Computed values

MnFe₃PdNi₅ (Pmm2, no. 25) by MACE-MPA-0 (machine-learned potential) → bulk modulus 166 GPa
Li₂Lu₂Pd₂SnSi (R3m, no. 160), on the lattice of Li2Lu2Pd2SiGe by PET-OMat-S (machine-learned potential) → bulk modulus 119 GPa
CaPbTeO₆ (P312, no. 149) by DFT (PBEsol) → bulk modulus 93 GPa
Cd₂HgSnTe₄ (P1, no. 1) by PET-OMat-S (machine-learned potential) → bulk modulus 21 GPa
Fe₆GaMg (P4/mmm, no. 123) by r2SCAN meta-GGA → bulk modulus 148 GPa
VSnGe (P3₁12, no. 151) by PET-OMat-S (machine-learned potential) → bulk modulus 121 GPa
TlIrS2 (P63/mmc), on the lattice of CsIrS2 by HSE06 hybrid DFT → bulk modulus 52 GPa
Zr3Bi2P (Cmcm) by PET-OMAD-S (machine-learned potential) → bulk modulus 106 GPa
NbB3 (R-3m) by PET-OMat-S (machine-learned potential) → bulk modulus 252 GPa
Sc₂CuAgTe₄ (Ima2, no. 46) by PET-MAD-S 1.6 (machine-learned potential) → bulk modulus 52 GPa
Cs₂KAsF₆ (Fm3̄m, no. 225) by PET-MAD-S 1.6 (machine-learned potential) → bulk modulus 36 GPa
3R-CuScO₂ by PBEsol+U → bulk modulus 145 GPa